Computed values

hafnium zirconium indium nitride HfZr₃In₄N₈ (I4mm, No. 107) / PBEsol / volume 12.2 Å³/atom